[HSEsol] tetragonal magnesium hydride, 3 GPa: calculated band gap = 4.69 eV